Simulation summary

| Formula | Space group | Theory | Remark | Result |
|---|---|---|---|---|
| C2 Si1 V1 | #156 | MACE-MPA-0 (machine-learned potential) | - | elastic constant C44 42.88 GPa |
| Al3 Ga1 Mg2 O8 | #166 | SevenNet-0 (machine-learned potential) | - | elastic constant C44 69.73 GPa; highest zone-centre vibration of the computed cell 711.7 cm⁻¹ |
| Al1 Cu2 In1 O4 | #164 | MACE-MPA-0+D3(BJ) (machine-learned potential) | - | elastic constant C44 20.01 GPa; Poisson's ratio (Hill average) 0.360; longitudinal speed of sound in a polycrystal 5.790 km/s; transverse speed of sound in a polycrystal 2.707 km/s; elastic Debye temperature 396.9 K |
| As2 Ge1 Mg1 | #122 | SevenNet-0 (machine-learned potential) | - | elastic constant C44 16.66 GPa; Poisson's ratio (Hill average) 0.363; longitudinal speed of sound in a polycrystal 4.127 km/s; transverse speed of sound in a polycrystal 1.913 km/s; elastic Debye temperature 217.8 K |
| Mo1 N2 Ta1 | #164 | PET-OMat-S (machine-learned potential) | - | elastic constant C44 268.5 GPa; Poisson's ratio (Hill average) 0.249 |
| Ge1 Si4 Sn1 | #156 | PET-OMat-S (machine-learned potential) | - | elastic constant C44 40.56 GPa; Poisson's ratio (Hill average) 0.229; Vickers hardness (empirical estimate) 6.857 GPa; longitudinal speed of sound in a polycrystal 5.979 km/s; transverse speed of sound in a polycrystal 3.545 km/s; elastic Debye temperature 409.5 K |
| B2 Co1 Fe1 | #119 | MACE-MPA-0 (machine-learned potential) | - | elastic constant C44 196.4 GPa |
| Ge5 Si4 Sn1 | #82 | GFN1-xTB (tight binding) | - | elastic constant C44 44.79 GPa; Poisson's ratio (Hill average) 0.294; Vickers hardness (empirical estimate) 5.498 GPa |
| Al1 As3 Ga2 In3 N3 | #156 | PET-MAD-S 1.6 (machine-learned potential) | - | elastic constant C44 34.11 GPa; highest zone-centre vibration of the computed cell 704.5 cm⁻¹; energy of mixing from In3Ga2AlAs6 and In3Ga2AlN6 in the P3m1 structure 253.9 meV/atom |
| Pt1 S4 Se2 Sn2 | #156 | PET-OMat-S+D3(BJ) (machine-learned potential) | - | elastic constant C44 15.19 GPa |
| Cd1 Mn1 S1 Se1 | #160 | SevenNet-l3i5 (machine-learned potential) | not the ground state | elastic constant C44 25.91 GPa; Poisson's ratio (Hill average) 0.317; longitudinal speed of sound in a polycrystal 4.296 km/s; transverse speed of sound in a polycrystal 2.223 km/s; elastic Debye temperature 269.5 K |
| Zn2PI | R3m | SevenNet-l3i5+D3(BJ) (machine-learned potential) | - | elastic constant C44 6.07 GPa; Poisson's ratio (Hill average) 0.339 |